[r2SCAN+U] CaNiO2 (Pmmn, no. 59): rigidity modulus = 68 GPa, Young modulus = 174 GPa
[r2SCAN+rVV10] ilmenite TiSnO3: rigidity modulus = 30 GPa, Young modulus = 73 GPa
[r2SCAN] PaCmFe4 (P-3m1, no. 164): rigidity modulus = 30 GPa, Young modulus = 83 GPa
[r2SCAN] Mn2Pd (Cmcm, no. 63): rigidity modulus = 37 GPa, Young modulus = 101 GPa
[r2SCAN+U] NaNiO2 (Pna21): rigidity modulus = 27 GPa, Young modulus = 73 GPa
[r2SCAN+U] MnFe4W3O16 (C2, no. 5): rigidity modulus = 69 GPa, Young modulus = 183 GPa
[r2SCAN] BaMnRuH6 (Cc, no. 9): rigidity modulus = 25 GPa, Young modulus = 66 GPa
[r2SCAN] NaLaMgWO6 (Pc): rigidity modulus = 75 GPa, Young modulus = 191 GPa